Simulation summary

Sn2SeS, sheet / LDA / formation energy from the elements: -0.4 eV/atom
ordered Mg₀.₅Zn₀.₅O [P3m1, No. 156], P3m1 chemical order, 33% hetero-pairs / SevenNet-l3i5 (machine-learned potential) / total energy with respect to the P3m1 configuration with 17% unlike-atom pairs: -2.869 meV per atom